DFT-r2SCAN run on ScPd5Al2 (space group I4/mmm, No. 139) finished: wavelength of the dip in R(λ) = 670 nm, R at the reflectance dip = 48 %
DFT-r2SCAN run on BaLa2Zn3 (space group P4/mmm, No. 123) finished: wavelength of the dip in R(λ) = 700 nm, R at the reflectance dip = 59 %
DFT-r2SCAN run on La2Y2Rh3 (space group I213, No. 199) finished: wavelength of the dip in R(λ) = 660 nm, R at the reflectance dip = 50 %
DFT-r2SCAN run on VCuSb (space group I4/mmm, No. 139) finished: wavelength of the dip in R(λ) = 530 nm, R at the reflectance dip = 46 %
r2SCAN+rVV10 run on ScTe (scandium monotelluride) (space group Fm-3m, No. 225) finished: wavelength of the dip in R(λ) = 570 nm, R at the reflectance dip = 9 %
DFT-r2SCAN run on BaRuZn2Ga (space group P4/mmm, No. 123) finished: wavelength of the dip in R(λ) = 420 nm, R at the reflectance dip = 32 %
r2SCAN+rVV10 run on BaRhIrSb2 (space group I-4m2, No. 119) finished: wavelength of the dip in R(λ) = 450 nm, R at the reflectance dip = 37 %
DFT-r2SCAN run on ZrSnS2 (space group P63/mmc, No. 194) finished: wavelength of the dip in R(λ) = 520 nm, R at the reflectance dip = 32 %
DFT-r2SCAN run on KMnTc2O8 (space group P-3m1) finished: wavelength of the dip in R(λ) = 590 nm, R at the reflectance dip = 9 %
DFT-r2SCAN run on La2Cu3Ag (space group Fmmm, No. 69) finished: wavelength of the dip in R(λ) = 500 nm, R at the reflectance dip = 42 %
DFT-r2SCAN run on MgCu2Ga (space group P63/mmc) finished: wavelength of the dip in R(λ) = 420 nm, R at the reflectance dip = 46 %
DFT-r2SCAN run on ZrPdAu (space group I4mm, No. 107) finished: wavelength of the dip in R(λ) = 410 nm, R at the reflectance dip = 39 %
DFT-r2SCAN run on ScMgNiGa (space group F-43m, No. 216) finished: wavelength of the dip in R(λ) = 460 nm, R at the reflectance dip = 36 %
DFT-r2SCAN run on ScNbRh2 (space group P4/mmm, No. 123) finished: wavelength of the dip in R(λ) = 410 nm, R at the reflectance dip = 44 %
DFT-r2SCAN run on TiCoPdAl (space group F-43m) finished: wavelength of the dip in R(λ) = 510 nm, R at the reflectance dip = 46 %
DFT-r2SCAN run on Y6As3TeS2 (space group C2/m, No. 12) finished: wavelength of the dip in R(λ) = 690 nm, R at the reflectance dip = 5 %
DFT-r2SCAN run on ZrTi4Zn (space group P4/mmm, No. 123) finished: wavelength of the dip in R(λ) = 420 nm, R at the reflectance dip = 48 %
DFT-r2SCAN run on CaLaCuAu (space group F-43m, No. 216) finished: wavelength of the dip in R(λ) = 650 nm, R at the reflectance dip = 48 %
DFT-r2SCAN run on Ca4Hg3Cd (space group R-3m, No. 166) finished: wavelength of the dip in R(λ) = 510 nm, R at the reflectance dip = 50 %
DFT-r2SCAN run on Fe2TiSn (space group P4/mmm, No. 123) finished: wavelength of the dip in R(λ) = 460 nm, R at the reflectance dip = 44 %
DFT-r2SCAN run on CuAuO2 (space group I4122, No. 98) finished: wavelength of the dip in R(λ) = 700 nm, R at the reflectance dip = 12 %
DFT-r2SCAN run on SrCa2Ga3 (space group Cmmm) finished: wavelength of the dip in R(λ) = 500 nm, R at the reflectance dip = 48 %
DFT-r2SCAN run on Y2NiIr3Ga4 (space group P-4m2, No. 115) finished: wavelength of the dip in R(λ) = 490 nm, R at the reflectance dip = 51 %
r2SCAN+rVV10 run on Y6AgTe3Se2 (space group C2/m) finished: wavelength of the dip in R(λ) = 420 nm, R at the reflectance dip = 21 %